Computed values

| compound | case | theory | remark | result |
|---|---|---|---|---|
| slab model of the orthorhombic Pca21 ZrO2 (011) surface (free-standing, 8 cation layers) | polar axis c, with 1 H2O taken up on each face per 38 Å² cell | r2SCAN+rVV10 | not checked against measurements; it may have no barrier to the lower form; only metastable | average cation Bader charge in cation layer 7 (counted from the positive polar surface) 2.67 e; average cation Bader charge in cation layer 8 (counted from the positive polar surface) 2.66 e |
| freestanding Hf0.5Zr0.5O2 membrane with (111) faces and 8 cation layers, derived from the monoclinic P21/c polymorph | Hf and Zr in alternate planes, with 4 × (O replaced by 2 F) on each face per 49 Å² cell | r2SCAN+rVV10 | not checked against measurements | layer-averaged cation Bader charge (cation layer 7, numbered from the side with the higher vacuum level) 2.67 e; layer-averaged cation Bader charge (cation layer 8, numbered from the side with the higher vacuum level) 2.75 e |
| slab model of the orthorhombic Pca21 HfO2 (011) surface (free-standing, 8 cation layers) | polar axis c, at -1.5% biaxial strain, with 1 × (OH⁻ added on the positive face and H⁺ added on the negative face) per 36 Å² cell | r2SCAN+rVV10 | not checked against measurements | average cation Bader charge in cation layer 7 (counted from the positive polar surface) 2.67 e; average cation Bader charge in cation layer 8 (counted from the positive polar surface) 2.61 e |